Formula; Symmetry; System; Theory; D(E) averaged from about 0.4 eV below to about 0.4 eV above E_F [states/eV per atom]; Spin polarization P close to the Fermi level [%]; Total spin magnetic moment of the cell [Bohr magnetons]; Maximum local spin moment [Bohr magnetons]
Ru₂P; Fm-3m; Fe incorporated on the Ru sublattice, 1 in 16; PBEsol; 1.055; -3.00; 2.675; 2.233